Calculated properties

At the DFT (r2SCAN) level, Sc7Ir2S2 (space group Imm2) shows an incompressibility of 98 GPa.
According to RPBE, the (10-10) surface of Ti3Co2In3 (space group P-62m) has a DFT-RPBE adsorption energy E_ads of H of -0.76 eV, an OH adsorption energy (RPBE) of -1.235 eV and a RPBE-calculated ΔE_ads(H) − ΔE_ads(OH) of 0.47 eV.
According to r2SCAN+rVV10, the (112) surface of SnSe2 (space group I4/mcm) has a surface formation energy of 0.3 J/m^2.
At the r2SCAN+rVV10 with the RPA's correction level, the point defect V_S^0 in Ag2HgS2 (space group C2/m) shows a RPA-corrected sulfur vacancy formation energy of 1.48 eV.
At the hybrid DFT (HSE06) level, calcium metaborate (CaB2O4) (space group P2_1/c) shows a calculated direct gap E_g^dir of 8.49 eV.
At the PET-MAD, anharmonic (SCPH), on a structure that the potential relaxed and DFT didn't level, Ag2CdSiO4 (space group I-4) (temperature: 300) shows a lowest static phonon frequency in the supercell at room temperature (SCPH, machine-learned potential) of -67 1/cm, a static frequency of the softest cell-doubling mode at room temperature (SCPH, machine-learned potential) of -67 1/cm, a static ω(Γ) of the lowest optical mode, if IR-active, at room temperature (SCPH, MLIP) of 45 1/cm, a lattice anharmonicity σ for thermal plus zero-point displacements at room temperature by SCPH with a machine-learning force field of 0.33 and a MLIP-based SCPH anharmonicity σ at room temperature excluding zero-point fluctuations of 0.37.
According to DFT (r2SCAN), the (001) surface of Fe5Al4Si (space group P4/mmm) has a surface formation energy of 2.4 J/m^2.
At the r2SCAN+rVV10 level, La2AlGe2 (space group Immm) shows a mean atomic volume of 24 A^3/atom.
At the hybrid DFT (HSE06) level, hexagonal yttrium oxide sulfide shows a mean atomic volume of 16 A^3/atom.
According to DFT (r2SCAN), Y5ZrN4 (space group C2/m) has a formation energy of -1.5 eV per atom.
At the DFT (r2SCAN) level, the point defect V_O^0 in ordered Rb1.5Na0.5RuO4 (space group P-3m1) shows a net magnetic moment of the vacancy supercell relative to the pristine supercell of 0.00 Bohr magnetons.
At the DFT (PBEsol) level, the (01-15) surface of Sc3SbTe2 (space group R-3m) shows a work function of 3.1 eV.
According to the RPA on formation and cohesion (on r2SCAN's orbitals), Ga2SnBr6 (space group R3) has an E_coh (RPA) of 2.60 eV per atom.
At the DFT (r2SCAN) level, Yb2Fe3O7 (space group P63/mmc) shows a total magnetic moment per atom of 0.0 μ_B/atom.
At the r2SCAN+rVV10 level, scandium sesquiselenide (Sc2Se3) (space group Fddd) shows a calculated bandgap of 0.9 eV. In the lab, it shows a band gap of 2.13 eV.
At the r2SCAN+rVV10 level, the (130) surface of Zr3PtC (space group Cmcm) shows a surface formation energy of 2.0 J/m^2.